Simulation summary

According to PBEsol+SOC, TiMnAu4 (space group C2/m) has a DOS within ~0.2 eV of E$_F$ of 0.492 states/eV per atom, a max. atomic spin moment m$_s$ of 3.946 μB and a maximum absolute local orbital moment of 0.031 μB.
At the LDA level, Ti2PdNiZn2In2 (space group P-4m2) shows a DOS within ~0.2 eV of E$_F$ of 0.539 states/eV per atom.
At the GGA-PBEsol level, CoNiZn2 (space group P4/mmm) shows a DOS within ~0.2 eV of E$_F$ of 0.944 states/eV per atom, a ⟨v$_F$⟩ of 2.783 10⁵ m/s, a spin polarization near the Fermi level of -63.00 % and a max. atomic spin moment m$_s$ of 1.045 μB.
At the r2SCAN+D4 level, Ga$_2$InN$_2$As (space group P3m1, no. 156) shows a DOS within ~0.2 eV of E$_F$ of 0.079 states/eV per atom.
According to HSE, Y3SbBi2 (space group P-3m1) has a DOS within ~0.2 eV of E$_F$ of 0.099 states/eV per atom, a Hill shear modulus of 36.55 GPa, a Young's modulus (Voigt–Reuss–Hill average) of 91.09 GPa, an elastic stiffness constant C$_{11}$ of 105.8 GPa, an elastic stiffness constant C$_{12}$ of 30.96 GPa and an elastic stiffness constant C$_{13}$ of 42.76 GPa.
At the GGA-PBEsol level, Ga$_4$LaSr (space group I-4m2, no. 119) (on the lattice of SrLaSi4) shows a DOS within ~0.2 eV of E$_F$ of 0.778 states/eV per atom, an unscreened plasma energy averaged over polarisation directions of 4.012 eV, a basal-plane Drude plasma energy ħω_p of 3.619 eV, a free-carrier plasma energy in the c direction of 4.701 eV, a ⟨ρλ⟩ (orientational average) of 13.41 10⁻¹⁶ Ω m² and a basal-plane ρλ of 15.29 10⁻¹⁶ Ω m².
According to LDA, La2IrRh (space group Fm-3m) has a DOS within ~0.2 eV of E$_F$ of 0.532 states/eV per atom.
At the r²SCAN level, Mo2Ru3Al2Rh (space group Amm2) shows a DOS within ~0.2 eV of E$_F$ of 0.496 states/eV per atom.
At the GGA-PBEsol level, SnCo$_2$Si$_2$ (space group P-3m1, no. 164) (on the lattice of Co2AlSi2) shows a DOS within ~0.2 eV of E$_F$ of 0.345 states/eV per atom.
At the optB88-vdW level, MoRu$_4$Nb$_3$ (space group P4/mmm, no. 123) shows a DOS within ~0.2 eV of E$_F$ of 1.393 states/eV per atom.
At the r²SCAN level, Al$_6$TiSc (space group P-6m2, no. 187) shows a DOS within ~0.2 eV of E$_F$ of 0.401 states/eV per atom.
At the vdW-DF-cx level, InTi$_3$B$_4$ (space group Pmmm, no. 47) shows a DOS within ~0.2 eV of E$_F$ of 0.416 states/eV per atom.